Simulation summary

Formula	Symmetry	System	Functional	Remark	Result
one Nb atom on a free-standing 1H-WSe<sub>2</sub> sheet missing one complete WSe_6 trigonal prism	-	-	HSE06+rVV10 on r²SCAN+rVV10 geometries	the same calculation in r2SCAN+rVV10 missed its lab check; includes a lasting relaxation of the sheet; the empty opening is metastable	−ΔE<sub>ads</sub> at the most stable site, relative to the free atom 7.86 eV; lowest-energy-site energy with respect to an adatom on the pristine monolayer -6.10 eV
reaction Ru(acac)3* → Ru(acac)2* + acac* on Al-terminated RuAl(100) precovered with 4.3 C2H5 per nm²	-	1.61 nm² cell, acac: acetylacetonate	harmonic transition-state theory on RPBE//rev-vdW-DF2	a lower path may have been missed; only an estimate, as no saddle converged; may be too fast, as any rise to the separated fragments isn't counted	log10 of the probability of reaction per impinging gas molecule at 300 °C, provided the layer does not block it -66.8
single-layer In<sub>2</sub>S<sub>3</sub> with an α-In<sub>2</sub>Se<sub>3</sub>-type structure	-	at +4% biaxial strain, in a form with sixfold metals and the middle anion off-centre, on the polar form's lattice	DFT (PBEsol)	not checked against measurements	energy relative to the polar phase 81.47 meV per 5-atom cell
bare (010) β-Ga<sub>2</sub>O<sub>3</sub>	-	C atom (in C4H12NSi; bonded to 3 H and Si; one of 2 alike) of reacted SiMe2(NMe2)2 (split into C4H12NSi (on Ga and O) and C2H6N (on Ga)), adsorbate coverage of 0.73 per nm²	PBEsol ΔSCF on r²SCAN+rVV10 geometries	its lab check passed, but had no case like this; the surface is metastable, as it has a lower form; other products may be lower	C 1s BE (vs. E<sub>vac</sub> of the adsorbate-free surface, one-point calibration to experiment) 290.45 eV
orthorhombic Ta<sub>3</sub>N<sub>5</sub>	-	substitutional Ir impurity at the Ta site (Ir<sub>Ta</sub>), occupying 8f with 6 N neighbours averaging 2.09 Å, pure elements as chemical-potential references	HSE06 hybrid DFT	a hybrid suits this metal reservoir poorly; not checked against measurements	defect formation energy with E<sub>F</sub> halfway between the VBM and CBM 6.94 eV; favored charge state for the Fermi level at the gap center -1 e; E<sub>form</sub> at the VBM (q = +5) 3.22 eV; E<sub>form</sub> at the VBM (q = +4) 3.71 eV; E<sub>form</sub> at the VBM (q = +3) 4.35 eV; E<sub>form</sub> at the VBM (q = +2) 5.14 eV
a-InGaZnO (In:Ga:Zn = 5:1:6)	-	O atom (bonded to 1 In and 3 Zn; 2.93 Å from the defect) at interstitial H (charge -1; as a hydroxyl; nearest metals Zn at 2.6 Å, In at 2.7 Å, Ga at 2.8 Å, In at 2.9 Å and In at 2.9 Å)	HSE06 on r²SCAN geometries	such values missed their lab check; a learned potential made the glass; it may ionize in a larger cell; metals trap two of the electrons, and in HSE06 such forms are almost never as stable as charge +1	¹⁷O QCC (C_Q) 1.34 MHz
aqueous oxidation of the Si-H bond of Si-H at a corner of a ten-atom cage cut from silicon and capped with H, as on a (111) face (a cluster model of silicon) by H2O2 with NH3	-	1 mol dm⁻³ preassociated etchant, 3 further water molecules treated explicitly, oxidation in more than one elementary step	ωB97M-V/SMD//B3LYP-D4	this method missed its lab check; probably too high, as this functional overestimates saddles with a long O-O bond	contribution of the gas-phase electronic energy to Δ‡G at T = 25 °C 67.7 kJ mol⁻¹; solvation contribution to the Gibbs free energy of activation (implicit solvent, 25 °C) -7.8 kJ mol⁻¹; zero-point component ΔE<sub>ZPE</sub> of the Gibbs activation energy at 25 °C 1.1 kJ mol⁻¹; thermal enthalpy component of the free energy barrier at 25 °C 1.7 kJ mol⁻¹; −TΔ‡S (25 °C) 55.2 kJ mol⁻¹
decomposition of surface-bound MoO<sub>2</sub>Br<sub>2</sub> to surface-bound MoOBr<sub>2</sub> and O on Mo(110) with 10.7 coadsorbed CO per nm²	-	periodic surface cell of 1.12 square nanometres	harmonic transition-state theory on rev-vdW-DF2	this method missed its lab check on clean surfaces' barriers; it may split as it lands; the saddle has no imaginary mode on a rigid slab; may be too fast, as any rise to the separated fragments isn't counted; further bonds break past the saddle	log10 of the rate constant of the forward reaction in s⁻¹ at 200 °C 7.3; log10 of the rate constant of the forward reaction in s⁻¹ at 300 °C 8.1; log10 of the rate constant of the forward reaction in s⁻¹ at 400 °C 8.7
Al<sub>7</sub>BN<sub>8</sub>	Cm	substitutional Nb impurity at the Al site (Nb<sub>Al</sub>), ordered alloy, Wyckoff 4b, NN: 4 N, d<sub>avg</sub> = 1.90 Å, Δμ<sub>i</sub> = 0 vs. pure elements	r²SCAN with HSE06 band edges	not checked against measurements	defect formation energy with E<sub>F</sub> halfway between the VBM and CBM 2.24 eV; favored charge state for the Fermi level at the gap center 2 e
reaction Cu(Cp)* → Cu(cyclo[CCHCHCHCH])* + H* on Al/Cu-terminated η2-CuAl(001) (axes b < c < a)	-	-	harmonic transition-state theory on optB88-vdW//rev-vdW-DF2	the same calculation in rev-vdW-DF2 missed its lab check on barriers	log10 of the rate constant of the forward reaction in s⁻¹ at 200 °C -0.2; log10 of the rate constant of the forward reaction in s⁻¹ at 300 °C 2.0; log10 of the rate constant of the forward reaction in s⁻¹ at 400 °C 3.5; log₁₀(k_−1/s⁻¹), reverse step, per site with θ = 1 for each reacting adsorbate, T = 300 °C 2.5
Mg	P63/mmc	(11-20) surface, 15.9 Å slab, with a stepped cut in a cell of 5.14 × 10.99 Å, for the Mg atom 1.39 Å below the outermost atom	r2SCAN meta-GGA	-	minimum Mg-Mg distance 3.078 Å
otherwise H-terminated diamond(001)-(2×1) surface	-	reaction C2H5* → H* + C2H4(g) (β-hydride elimination; the group's β H atom goes to the C atom that bore the alkyl) at the two atoms of one dimer (C-C2H5 and C-H), 1.01 nm² simulation cell	rev-vdW-DF2//r²SCAN+rVV10	not checked against measurements	energy of reaction to the separated products 0.92 eV